An O atom (bonded to 2 In, 1 Ga and 1 Zn; 3.29 Å from the defect) at an O vacancy (charge 0; the missing O was bonded to 1 In, 2 Ga and 1 Zn; nearest metals In at 1.6 Å, Ga at 1.6 Å, Ga at 2.7 Å, Zn at 3.1 Å and Ga at 3.2 Å) in amorphous oxide with a metal composition of In:Ga:Zn = 3:2:1 was studied in r²SCAN (remark: not checked against measurements; a learned potential made the glass; the structure isn't a minimum in HSE06; with the core hole its sign may differ), where its initial-state O 1s binding-energy shift (relative to its element's mean in the defect-free film) equals 0.09 eV and its initial-state O 1s binding-energy shift (relative to the same atom without the defect) equals -0.31 eV.